{"compound": "interstitial H at the (211) twin boundary in θ-CuAl2", "system": "area per solute atom of 0.74 nm²", "method": "PBEsol", "remark": "not checked against measurements", "segregation energy at the most stable site, relative to an interstitial site in bulk CuAl2 (negative = favourable) [eV]": -0.11}